{"formula": "baddeleyite-type hafnium oxide", "case": "defect pair of interstitial H and Mg replacing Hf, spin state with total moment 1 μB for defect charge -2 and 0 μB for defect charge -3, metastable form of the defect at charge -2", "xc": "HSE", "remark": "one charge is never the lowest (negative U); the pair isn't bound at some charges; such values missed their lab check", "relaxation energy in charge state -2, from the equilibrium geometry of charge state -3 [eV]": 1.92}
{"formula": "bixbyite indium oxide", "sg": "Ia-3", "case": "Te replacing O, N↑ − N↓ equivalent to 0 μB at q = +2 and 1 μB at q = +1", "xc": "HISS", "remark": "one charge is never the lowest (negative U); such values missed their lab check", "relaxation energy in charge state +2, from the equilibrium geometry of charge state +1 [eV]": 1.42, "Huang–Rhys factor on the q = +2 potential energy surface, starting from the q = +1 structure": 40, "effective harmonic phonon energy of the q = +2 potential energy curve in the +2/+1 configuration coordinate diagram [meV]": 33, "effective harmonic phonon energy of the q = +1 potential energy curve in the +2/+1 configuration coordinate diagram [meV]": 25}
{"formula": "2H-tungsten diselenide", "sg": "P63/mmc", "case": "missing W atom, spin state with total moment 2 μB for defect charge 0 and 3 μB for defect charge -1, metastable form of the defect at charge 0", "xc": "HISS", "remark": "the spin is unsure; such values missed their lab check", "relaxation energy in charge state 0, from the equilibrium geometry of charge state -1 [eV]": 0.09, "Huang–Rhys factor on the q = 0 potential energy surface, starting from the q = -1 structure": 8.1, "effective harmonic phonon energy of the q = 0 potential energy curve in the 0/-1 configuration coordinate diagram [meV]": 11, "relaxation energy in charge state -1, from the equilibrium geometry of charge state 0 [eV]": 0.08, "Huang–Rhys factor on the q = -1 potential energy surface, starting from the q = 0 structure": 7.1, "effective harmonic phonon energy of the q = -1 potential energy curve in the 0/-1 configuration coordinate diagram [meV]": 11}
{"formula": "diamond cubic silicon", "sg": "Fd-3m", "case": "defect pair of substitutional Te and substitutional Bi, N↑ − N↓ equivalent to 0 μB at q = +3 and 1 μB at q = +2", "xc": "DD-r2SCAN", "remark": "one charge is never the lowest (negative U); the pair isn't bound at some charges; such values missed their lab check", "relaxation energy in charge state +3, from the equilibrium geometry of charge state +2 [eV]": 0.21, "Huang–Rhys factor on the q = +3 potential energy surface, starting from the q = +2 structure": 17, "effective harmonic phonon energy of the q = +3 potential energy curve in the +3/+2 configuration coordinate diagram [meV]": 12, "relaxation energy in charge state +2, from the equilibrium geometry of charge state +3 [eV]": 0.12, "Huang–Rhys factor on the q = +2 potential energy surface, starting from the q = +3 structure": 14, "effective harmonic phonon energy of the q = +2 potential energy curve in the +3/+2 configuration coordinate diagram [meV]": 9}